Calculated properties

Compound & Case & Functional & Remark & Soft-mode fraction of the ionic dielectric constant along a & Ratio of the soft-mode dielectric strength to the ionic permittivity along b \\
\hline
SrTiO$_3$ in its perovskite form & (110) film clamped to the lattice of CaRuO3, space group Imma, pseudocubic axes a ≤ b & LDA & the same calculation in r2SCAN+rVV10 missed its lab check; functionals disagree on whether it's polar; r2SCAN+rVV10 missed a lab check of how strain shifts anatase's soft mode; omits the quantum motion that keeps real SrTiO3 non-polar & 0.50 & 0.50 \\
rock-salt MgO with 1 Be for Mg in 16 formula units & (111) film clamped to the lattice of VN, space group Cm, pseudocubic axes a ≤ b ≤ c & LDA & the same calculation in r2SCAN+rVV10 missed its lab check; r2SCAN+rVV10 missed a lab check of how strain shifts anatase's soft mode & 0.14 & 0.14 \\
BaZrO$_3$ in its perovskite form & coherently strained (111) film, biaxial ε$_∥$ = 0%, C2/m symmetry, referred to pseudocubic axes with c ≥ b ≥ a & r²SCAN+rVV10 & this method missed its lab check; its symmetry isn't settled; r2SCAN+rVV10 missed a lab check of how strain shifts anatase's soft mode & 0.52 & 0.52 \\
Ruddlesden-Popper Ba3Hf2O7 & (001) film at 0% biaxial strain, space group I4/mmm, the ideal Ruddlesden-Popper cell's axes a ≤ b & PBEsol & the same calculation in r2SCAN+rVV10 missed its lab check; r2SCAN+rVV10 missed a lab check of how strain shifts anatase's soft mode & 0.52 & 0.52 \\